At the Stillinger-Weber (force field) level, HgS6Se2Zn7 (P3m1, No. 156) shows a bulk modulus of 83 GPa.

At the PBEsol level, BeCa3N2O (P4/mmm, No. 123) shows a bulk modulus of 98 GPa.

At the PET-OMAD-S (machine-learned potential) level, GeSi3TiW (P4/mmm, No. 123) shows a bulk modulus of 163 GPa.

According to PET-OMAD-S (machine-learned potential), Al2CO (P-4m2, No. 115) has a bulk modulus of 139 GPa.

At the GFN1-xTB (tight binding) level, SnSi5 (P3m1) shows a bulk modulus of 76 GPa.

At the HSE06 level, B4V (Immm, No. 71) shows a bulk modulus of 276 GPa.

At the PET-MAD-S 1.6 (machine-learned potential) level, GaV2 (I4/mmm, No. 139) shows a bulk modulus of 150 GPa.

At the PET-MAD-S 1.6 (machine-learned potential) level, Ba4SSe3 (R-3m, No. 166) shows a bulk modulus of 41 GPa.

According to HSE06, TaW6 (R-3m) has a bulk modulus of 312 GPa.

According to HSE06, As2BaZr2 (I4/mmm, No. 139) has a bulk modulus of 51 GPa.

At the PET-OMAD-S+D3(BJ) (machine-learned potential) level, CdHgZn2Te4 (P3m1) shows a bulk modulus of 49 GPa.

At the PBEsol level, LaAuTe2 (Pnnm) shows a bulk modulus of 32 GPa.

At the PET-MAD-S 1.6 (machine-learned potential) level, AlZr4InC2 (P-6m2) shows a bulk modulus of 110 GPa.

According to PBEsol, GaMg2Pd2 (Immm, No. 71) has a bulk modulus of 93 GPa.

According to PET-OMAD-S (machine-learned potential), MoTi3 (Cmmm, No. 65) has a bulk modulus of 125 GPa.

At the PET-MAD-S 1.6 (machine-learned potential) level, C2SiTi (Pmn21, No. 31) shows a bulk modulus of 177 GPa.

At the LDA level, AsBr2ClSr3 (P4/mmm, No. 123) shows a bulk modulus of 38 GPa.

According to MACE-MPA-0 (machine-learned potential), GePb7Sn2 (R3m, No. 160) has a bulk modulus of 29 GPa.

At the PBEsol level, Rb2TiBrCl5 (I4mm) shows a bulk modulus of 13 GPa.

At the PET-MAD-S 1.6 (machine-learned potential) level, BiSn2Sr (P4/mmm, No. 123) shows a bulk modulus of 42 GPa.

At the rVV10 level, BiSSbSeTe (Cm, No. 8) shows a bulk modulus of 36 GPa.

According to MACE-MPA-0 (machine-learned potential), Ba2C2Te (C2/m, No. 12) (remark: doubtful: it relaxed to a cell whose proportions differ from the given one's by over 8%) has a bulk modulus of 37 GPa.

According to PBEsol, Al3GaP3Sb (Amm2, No. 38) has a bulk modulus of 76 GPa.

According to PET-OMat-S (machine-learned potential), Co3InMg2 (Cmmm, No. 65) has a bulk modulus of 99 GPa.